Calculated properties

formula  space group  method  remark  ΔE (vs. F-43m phase) [meV atom⁻¹]
NaLiO  I4/mmm, tetragonal  PBEsol  doubtful: it includes the strain energy of another functional's geometry  1.78
InBi  P63/mmc  LDA  doubtful: it includes the strain energy of another functional's geometry  15.82